First-principles data

1. zirconium disulfide (ZrS₂) (space group P6₃mc): r2SCAN+D3(BJ) lowest zone-center optical phonon frequency (negative if imaginary) 23.86 cm^-1
2. ordered CaTe₀.₆S₀.₂Se₀.₂ (space group Cm), in the unit cell of Sr₅Te₃SSe: SevenNet-0 (machine-learned potential) lowest zone-center optical phonon frequency (negative if imaginary) 16.50 cm^-1
3. Sr₂CaCu (space group P4mm): SevenNet-0 (machine-learned potential) lowest zone-center optical phonon frequency (negative if imaginary) 45.12 cm^-1
4. Cs₅AuO₂Te (space group P4/mmm): r²SCAN lowest zone-center optical phonon frequency (negative if imaginary) 33.44 cm^-1, mean phonon thermal conductivity κ_ph at a temperature of 300 K 0.566 W/(m K), lattice thermal conductivity perpendicular to the c axis at 300 K 0.549 W/(m K), κ_L,c(300 K) 0.599 W/(m K), mean phonon thermal conductivity κ_ph at 300 K, excluding phonon-isotope scattering 0.566 W/(m K)
5. TaNb₃CN (space group Imm2): PBEsol lowest zone-center optical phonon frequency (negative if imaginary) 131.8 cm^-1
6. ordered Sn₀.₁₂₅Ge₀.₁₂₅Si₀.₇₅ (space group P4̄2m): r²SCAN lowest zone-center optical phonon frequency (negative if imaginary) 92.61 cm^-1
7. NaAgAl2S4 (space group I-4), +2% biaxial strain in the (001) plane, other dimensions held: HISS lowest zone-center optical phonon frequency (negative if imaginary) 60.94 cm^-1
8. InB₃As₂Sb₂ (space group P4̄m2), in the unit cell of InB₃P₂Sb₂: r²SCAN lowest zone-center optical phonon frequency (negative if imaginary) 51.05 cm^-1
9. BaBTe₃ (space group P1): r²SCAN lowest zone-center optical phonon frequency (negative if imaginary) 22.27 cm^-1
10. SrMg₂Zr₂O₇ (space group Imm2): MACE-MPA-0 (machine-learned potential) lowest zone-center optical phonon frequency (negative if imaginary) 89.05 cm^-1
11. Al3PAsSb (space group Cm), at 1.5 GPa: PBEsol lowest zone-center optical phonon frequency (negative if imaginary) 69.86 cm^-1, mean phonon thermal conductivity κ_ph at a temperature of 300 K 27.43 W/(m K), mean phonon thermal conductivity κ_ph at 300 K, excluding phonon-isotope scattering 27.80 W/(m K)
12. scandium niobate (ScNbO₄) (space group I4₁/a): PET-OMAD-S (machine-learned potential) lowest zone-center optical phonon frequency (negative if imaginary) 102.9 cm^-1
13. ordered Hf₀.₅Ti₀.₅Zn₂ (space group Pmmm): SevenNet-l3i5 (machine-learned potential) lowest zone-center optical phonon frequency (negative if imaginary) 82.46 cm^-1
14. Gd₃ScS (space group Pm3̄m): HSE06 lowest zone-center optical phonon frequency (negative if imaginary) 63.93 cm^-1
15. LiAgCu (space group Imm2): SevenNet-l3i5 (machine-learned potential) lowest zone-center optical phonon frequency (negative if imaginary) 101.1 cm^-1
16. WRu₂Ni (space group P4/mmm), [001] axis strained uniaxially by -1%: PBEsol lowest zone-center optical phonon frequency (negative if imaginary) 121.8 cm^-1
17. NbNiCu₂ (space group P4mm): HSE06 lowest zone-center optical phonon frequency (negative if imaginary) 138.6 cm^-1
18. B20 RuGe, [111] axis strained uniaxially by +2%: PET-OMat-S (machine-learned potential) lowest zone-center optical phonon frequency (negative if imaginary) 102.7 cm^-1
19. CuInSSe (space group I2₁2₁2₁), [001] axis strained uniaxially by -0.75%: PBEsol lowest zone-center optical phonon frequency (negative if imaginary) 61.22 cm^-1
20. Y₄Ge₂N (space group I4/mmm): PET-OMAD-S (machine-learned potential) lowest zone-center optical phonon frequency (negative if imaginary) 96.42 cm^-1
21. AlVO4 (space group F-43m), at 3 GPa: PBEsol lowest zone-center optical phonon frequency (negative if imaginary) -95.93 cm^-1
22. GeSiC (space group P3m1), external pressure of 12 GPa: GFN1-xTB (tight binding) lowest zone-center optical phonon frequency (negative if imaginary) -52.69 cm^-1
23. ordered Hg₀.₅Cd₀.₅S₀.₇₅Se₀.₂₅ (space group P3m1): PET-OMat-S (machine-learned potential) lowest zone-center optical phonon frequency (negative if imaginary) 23.05 cm^-1, mean phonon thermal conductivity κ_ph at a temperature of 300 K 1.650 W/(m K), lattice thermal conductivity perpendicular to the c axis at 300 K 1.801 W/(m K), κ_L,c(300 K) 1.346 W/(m K), mean phonon thermal conductivity κ_ph at 300 K, excluding phonon-isotope scattering 1.664 W/(m K)
24. ordered Sn₀.₅Ge₀.₅O₂ (space group I4₁md): r²SCAN lowest zone-center optical phonon frequency (negative if imaginary) 130.8 cm^-1, mean phonon thermal conductivity κ_ph at a temperature of 300 K 17.57 W/(m K), lattice thermal conductivity perpendicular to the c axis at 300 K 14.21 W/(m K), κ_L,c(300 K) 24.31 W/(m K), mean phonon thermal conductivity κ_ph at 300 K, excluding phonon-isotope scattering 18.06 W/(m K)
25. ordered Ge₀.₇₅Si₀.₂₅O₂ (space group R3̄): r²SCAN lowest zone-center optical phonon frequency (negative if imaginary) 192.5 cm^-1, mean phonon thermal conductivity κ_ph at a temperature of 300 K 15.81 W/(m K), lattice thermal conductivity perpendicular to the c axis at 300 K 16.36 W/(m K), κ_L,c(300 K) 14.71 W/(m K), mean phonon thermal conductivity κ_ph at 300 K, excluding phonon-isotope scattering 16.29 W/(m K)
26. calcium thioaluminate (CaAl₂S₄) (space group R3̄m): HSE06+D3 lowest zone-center optical phonon frequency (negative if imaginary) 54.92 cm^-1
27. SrMgAu₂Sn₂ (space group P3̄m1): PBEsol lowest zone-center optical phonon frequency (negative if imaginary) 38.24 cm^-1
28. Cs₃AuI₂ (space group I4/mmm): r²SCAN lowest zone-center optical phonon frequency (negative if imaginary) 15.30 cm^-1, orientationally averaged electronic relative permittivity ε_r,∞ 2.874, static refractive index n(0) averaged over directions 1.695, Δn (n_e − n_o) -0.003
29. SrZn₂P (space group I4̄m2): PET-OMat-S (machine-learned potential) lowest zone-center optical phonon frequency (negative if imaginary) 84.91 cm^-1
30. Pt₂CoIn (space group P4/mmm), in the unit cell of Pt₂AuIn: PBEsol lowest zone-center optical phonon frequency (negative if imaginary) 66.59 cm^-1
31. ordered Cs₂PtSTe₀.₅Se₀.₅ (space group Cm), external pressure of 6 GPa: r²SCAN lowest zone-center optical phonon frequency (negative if imaginary) 35.14 cm^-1, orientationally averaged electronic relative permittivity ε_r,∞ 6.181, static refractive index n(0) averaged over directions 2.486
32. La₂PdSi₃ (space group Pmm2), (001) plane strained biaxially by +3%, remaining dimensions unchanged: PET-MAD-S 1.6 (machine-learned potential) lowest zone-center optical phonon frequency (negative if imaginary) 70.68 cm^-1